Computed values

| Compound | System | Theory | Remark | Result |
|---|---|---|---|---|
| amorphous Ga-Zn oxide (Ga:Zn = 1:2) | O atom (bonded to 3 Ga; 3.33 Å from the defect) at an O vacancy holding one H (charge +1; as H on metal; the missing O was bonded to 1 Ga and 3 Zn; nearest metals Zn at 1.8 Å, Zn at 1.9 Å, Zn at 2.8 Å, Ga at 3.0 Å and Zn at 3.2 Å) | r2SCAN | such values missed their lab check; a learned potential made the glass; includes a lasting rearrangement of the glass | ¹⁷O QCC (C_Q) 5.99 MHz; η_Q 0.30 |
| In-Zn-O in the amorphous phase (In:Zn at. ratio 2:1) | O atom (bonded to 3 In and 1 Zn; 3.91 Å from the defect) at interstitial H (charge +1; as a hydroxyl; nearest metals Zn at 2.4 Å, Zn at 2.5 Å, In at 2.6 Å, Zn at 2.6 Å and Zn at 3.0 Å) | LAK on r2SCAN geometries | such values missed their lab check; a learned potential made the glass | ¹⁷O QCC (C_Q) -2.40 MHz |